First-principles data

sinoite (disilicon dinitride oxide), pair made of O-site F and Si-site Al (F$_{\mathrm{O}}$–Al$_{\mathrm{Si}}$), in its lowest form at each charge; DFT-r2SCAN (remark: the pair may not be bound; not checked against measurements); (-2/0) level relative to the valence band maximum 4.17 eV; rate of change with pressure of E$_T$ − E$_V$ for the (0/-2) level 8 meV/GPa; pressure coefficient of the depth of the (0/-2) charge transition level below the conduction band edge 58 meV/GPa
aqueous-phase HCl attack that cleaves the Ge–O bond of the Ge-silicate model cluster GeF$_3$-OSi(OH)$_3$, 3 further explicit waters, etchant at 1 mol/L, its parts already together, associative path; ωB97M-V/SMD//B3LYP-D4 (remark: this method missed its lab check); Gibbs energy of activation at 25 °C taken as the largest increase from the reactants or any preceding minimum 28.6 kJ mol⁻¹; log₁₀(k$_{TST}$/s⁻¹) per bond (25 °C, [preassociated etchant] = 1 M) 7.8
planar-constrained hexagonal h-Al$_{0.75}$Sc$_{0.25}$N with 8.33% of the cations replaced by Mg and 8.33% by Si, stress-free, one quasi-random Al28Sc12Si4Mg4N48 cell; DFT-r2SCAN (remark: the same calculation in HSE06 missed its lab check); computed E$_g$ (counting any defect levels) 2.3 eV
amorphous SiO$_2$ surface with 1.4 free OH/nm², etch step (*O)SiF3 + HCl(g) → *OH + SiClF3(g) (HCl breaking the last Si-O back bond; once the site has reacted with 2 HF), at the Si that starts bonded to F at 1.56, F at 1.57, F at 1.58 and O at 1.59 Å, whose 1.59 Å bond breaks, 1.45 nm² cell; r2SCAN+rVV10 (remark: one patch of a glass that a learned potential made; one site of one small amorphous model; the surface is metastable, as it has a lower form); interatomic distance between the newly bonded O and H atoms in the product 0.97 Å
a-In-Zn-O (cation ratio In:Zn = 5:1), In atom (with a share of the trapped electrons; neighbours O at 2.11, 2.11, 2.14 and 2.18 Å; nearest metal Zn at 2.91 Å; 4.38 Å from the defect) at interstitial H (charge -1; as a hydroxyl; nearest metals Zn at 2.5 Å, Zn at 2.7 Å, In at 2.8 Å, In at 2.8 Å and In at 2.9 Å); HSE06 on r2SCAN geometries (remark: such values missed their lab check, which had only other elements; a learned potential made the glass; it may ionize in a larger cell; metals trap two of the electrons, and in HSE06 such forms are almost never as stable as charge +1); QCC C_Q for In-115 121 MHz; electric-field-gradient (EFG) asymmetry η 0.27
hexagonal tantalum disilicide [P6$_2$22], suspended (10-10)-oriented film, 1.61 nm in thickness,, 23 atomic layers, both faces Si-terminated and cut 0.66 Å above the next Si layer, 300 K, current along [1-210], by projection on atomic spheres; DFT-r2SCAN; ballistic conductance projected onto layer 1 from the top (Si), normalised to the total 4.7 %; ballistic conductance projected onto layer 2 from the top (Si), normalised to the total 1.0 %; ballistic conductance projected onto layer 3 from the top (Ta), normalised to the total 14.2 %; ballistic conductance projected onto layer 4 from the top (Si), normalised to the total 1.2 %; ballistic conductance projected onto layer 5 from the top (Si), normalised to the total 1.1 %; ballistic conductance projected onto layer 6 from the top (Ta), normalised to the total 5.0 %
bixbyite diindium trioxide [Ia-3], In-site Cd (Cd$_{\mathrm{In}}$), charge 0, spin 1/2, on the In site with 6 O at a mean 2.19 Å, about C2 symmetry, nucleus: In with 6 O at 2.13 to 2.23 Å, 2.22 Å from the atom with the most spin, mean of 2 alike; DFT-HSE06; NQCC of ¹¹⁵In 124 MHz; EFG asymmetry (V$_{xx}$ − V$_{yy}$)/V$_{zz}$ 0.71; integrated spin magnetization in the atom's Voronoi volume -0.002 electrons; s-orbital spin population in the atom's PAW sphere -0.003 electrons; l = 1 component of the spin population in the atom's PAW sphere -0.002 electrons; d-orbital spin population in the atom's PAW sphere 0.001 electrons
Si$_3$N$_4$ on polar-face Al$_{0.25}$Ga$_{0.75}$N, N atom (bonded to 3 Ga at 1.84 to 1.85 Å; 0.0 Å from the defect's centre; 1.0 Å into the Al0.25Ga0.75N from the interface at the N face (000-1) of Al0.25Ga0.75N) at an N dangling bond (backed by three Ga) (charge -1; 1.0 Å into the Al0.25Ga0.75N from the interface at the N face (000-1) of Al0.25Ga0.75N) in a stack; r2SCAN ΔSCF on HSE06 geometries (remark: atoms' shifts narrowly missed their lab check; one small model of the interface); N 1s BE shift (reference: mean line position inside defect-free Al$_{0.25}$Ga$_{0.75}$N) -1.47 eV
MoSi2 [P6222], cleavage on the (10-11) plane, C40 structure, a cut that shares one atomic plane's atoms between the two sides, with Si outermost on both sides; DFT-r2SCAN (remark: r2SCAN probably overstates the clean faces' magnetism; treated as a metal, though r2SCAN gives it a small gap; this cut was chosen for its relaxed work, and a flat one may break fewer bonds); cohesive stress at a rigid separation of 1.05 Å 25.1 GPa; cohesive stress at a rigid separation of 1.4 Å 14.5 GPa; cohesive stress at a rigid separation of 1.9 Å 6.41 GPa; cohesive stress at a rigid separation of 2.6 Å 2.96 GPa; cohesive stress at a rigid separation of 3.6 Å 1.10 GPa
Ta substituting for Co at the coincidence interface of Si-terminated CoSi2(111) with Ta-terminated WC-type TaN(0001), most stable site, one solute atom per 0.86 nm², matched at 7:12 surface cells, rotated by 10.9°, TaN strained by -2.2% and -2.2%; DFT-r2SCAN (remark: an idealized interface, with no sites tried inside the TaN); shortest Ta–Si interatomic distance involving the solute 2.48 Å; shortest Ta-Ta distance from the solute 2.83 Å; shortest Ta–Co interatomic distance involving the solute 3.20 Å; Bader charge of solute Ta 0.87 e; local magnetic moment of the Ta solute from Hirshfeld analysis 0.00 Bohr magnetons; Voronoi volume of the Ta solute 16.2 Å^3
HfO2 [Pca21], Mg on Hf's site next to Si on Hf's site, charge -1, spin 1/2, about C1 symmetry, nucleus: Mg with 6 O at 2.03 to 2.40 Å, part of the defect, 2.84 Å from the atom with the most spin; DFT-HSE06 (remark: this charge is never the stable one; the electron may be partly the host's own); C$_Q$(²⁵Mg) -6.09 MHz; EFG asymmetry (V$_{xx}$ − V$_{yy}$)/V$_{zz}$ 0.82; integrated spin magnetization in the atom's Voronoi volume 0.000 electrons
aqueous-phase H$_3$PO$_4$ attack that cleaves the Sn–O bond of the Sn-silicate model cluster Sn(OH)$_3$-OSi(OH)$_3$, 3 further explicit waters, etchant at 1 mol/L, a path on which the metal first binds the new group; PBE0-D3(BJ)/SMD//B3LYP-D4 (remark: this method missed its lab check; includes the metal's uptake of water; the metal may hold too few waters; forms with a further bridge, which can be much lower, were left out); relative Gibbs energy of the pre-reactive complex (25 °C, separated reactants as zero) -37.9 kJ mol⁻¹; ΔG$_{TS1}$ referenced to the separate reactants (Sn–O bond making and H transfer, T = 25 °C) -12.5 kJ mol⁻¹; Gibbs free energy of the product complex relative to the separated reactants at 25 °C -58.5 kJ mol⁻¹
orthorhombic silicon carbodiimide nitride [Aea2], Si-site La (La$_{\mathrm{Si}}$), with the pure elements as reservoirs; r2SCAN with HSE06 band edges (remark: not converged with the cell's size; not checked against measurements); defect formation energy at mid-gap 0.21 eV; thermodynamically stable charge state at E$_F$ = E$_{VBM}$ + E$_g$/2 -1 e
gaseous Ru(MeCp)H, name: hydrido(methylcyclopentadienyl)ruthenium; binary-encounter-Bethe (BEB) theory on G0W0 levels//ωB97X-D3(BJ) (remark: not checked against measurements); k$_{ion}$ (Maxwellian electrons, k$_{BT}$ = 2 eV) 1.7e-15 m³/s; k$_{ion}$ (Maxwellian electrons, k$_{BT}$ = 3 eV) 9.3e-15 m³/s; k$_{ion}$ (Maxwellian electrons, k$_{BT}$ = 5 eV) 4.5e-14 m³/s; k$_{ion}$ (Maxwellian electrons, k$_{BT}$ = 10 eV) 1.9e-13 m³/s
amorphous In-Ga oxide (In:Ga = 1:2), Ga atom (bonded to 4 O; 3.26 Å from the defect) at an O vacancy holding two H (charge 0; as two H on metals; the missing O was bonded to 3 Ga; nearest metals Ga at 1.9 Å, Ga at 2.3 Å, Ga at 2.4 Å, Ga at 2.9 Å and Ga at 3.0 Å); HSE06 on r2SCAN geometries (remark: such values missed their lab check; a learned potential made the glass; the sign means little, as η is near 1); ⁷¹Ga C_Q 23.0 MHz
stibnite diantimony trisulfide [Pnma], Sb-site Ta (Ta$_{\mathrm{Sb}}$), on the 4c site with 5 S neighbours at a mean 2.70 Å; DD-RSH-CAM (remark: a lower state may be missing; spin-orbit coupling matters here, and is left out; less sure for a partly filled d or f shell; a charge may not be stable); (-2/-1) level relative to the valence band maximum 1.62 eV; (-2/-1) level's depth below the conduction band minimum 0.19 eV